Simulation summary

MACE-MPA-0 (machine-learned potential) predicts that BaAuSiGe2 (space group I4mm, no. 107) (remark: without LO-TO splitting) has a highest Γ-point phonon frequency of 258 cm⁻¹.

SevenNet-0 (machine-learned potential) gives Sc3CoAu2 (space group P4/mmm, no. 123) (in the Sc3CoPd2 lattice) (remark: without LO-TO splitting) a highest Γ-point phonon frequency of 227 cm⁻¹.

PET-OMAD-S (machine-learned potential) predicts that Ag8CuNi (space group Cmmm, no. 65) (+3% biaxial (001) strain at constant perpendicular cell length) (remark: without LO-TO splitting) has a highest Γ-point phonon frequency of 186 cm⁻¹.

DFT (PBEsol) gives ZrAuAl (space group P63/mmc) (remark: without LO-TO splitting) a highest Γ-point phonon frequency of 317 cm⁻¹.